First-principles data

DFT-r2SCAN predicts that Ni substituting for Cu in CuCNS (space group P63mc) (1 in 8) has a total spin moment per cell of 1 Bohr magnetons and a maximum spin magnetic moment on a single atom of 0.714 Bohr magnetons.
SCAN+rVV10 predicts that a neutral Zn-on-Na antisite in post-perovskite NaZnF3 (space group Cmcm) (30-atom cell) has a total spin moment per cell of 0.926 Bohr magnetons and a maximum spin magnetic moment on a single atom of 0.357 Bohr magnetons.
TM gives Al on the Co site (Al_{Co}) in cubic ScCo (space group Pm-3m) (1 in 16) (remark: doubtful: the moment doesn't fit the electron count, so bands are partly filled on this k-mesh) a total spin moment per cell of 6.658 Bohr magnetons and a maximum spin magnetic moment on a single atom of 0.918 Bohr magnetons.
DFT-r2SCAN gives Sb substituting for S (site 2 of 2) in Sn2S3Se (space group C2) (1 in 18) a total spin moment per cell of 1 Bohr magnetons and a maximum spin magnetic moment on a single atom of 0.347 Bohr magnetons.
DFT (LDA) gives Ir on the Ge site (Ir_{Ge}) in tetragonal germanium dioxide (1 in 16) a total spin moment per cell of 0.999 Bohr magnetons and a maximum spin magnetic moment on a single atom of 0.582 Bohr magnetons.
N12 predicts that Co substituting for Ru in FeSi-type RuSi (space group P213) (1 in 16) has a total spin moment per cell of 0.998 Bohr magnetons and a maximum spin magnetic moment on a single atom of 0.562 Bohr magnetons.
DFT-r2SCAN predicts that a neutral vacancy on the Rb sublattice (V_{Rb}) in cubic Rb2SeCl6 (space group Fm-3m) (36-atom cell) has a total spin moment per cell of 1 Bohr magnetons and a maximum spin magnetic moment on a single atom of 0.038 Bohr magnetons.
DFT-r2SCAN gives Ge on the Re site (Ge_{Re}) in cubic ReSTe (space group F-43m) (1 in 16) (remark: doubtful: the moment doesn't fit the electron count, so bands are partly filled on this k-mesh) a total spin moment per cell of 1.75 Bohr magnetons and a maximum spin magnetic moment on a single atom of 0.440 Bohr magnetons.
HISS gives a neutral interstitial O atom (O_{i}) in tetragonal Cu2MnGeSe4 (space group I-42m) (32-atom cell) a total spin moment per cell of 20 Bohr magnetons and a maximum spin magnetic moment on a single atom of 4.569 Bohr magnetons.
SCAN+rVV10 gives Ge substituting for N (site 5 of 7) in In6AlN7 (space group R3m) (14.3% Ge) (remark: doubtful) a total spin moment per cell of 0.156 Bohr magnetons and a maximum spin magnetic moment on a single atom of 0.050 Bohr magnetons.
PBEsol+SOC predicts that Al substituting for W in Ba3W2O9 (space group R-3c) (1 in 4) has a total spin moment per cell of 2.998 Bohr magnetons, a maximum spin magnetic moment on a single atom of 0.546 Bohr magnetons and a maximum on-site orbital magnetic moment (absolute value) of 0.002 Bohr magnetons.
GAM gives Te substituting for Cu in SrCu2O2 (space group I41/amd) (1 in 12) (remark: doubtful) a total spin moment per cell of 0.270 Bohr magnetons and a maximum spin magnetic moment on a single atom of 0.062 Bohr magnetons.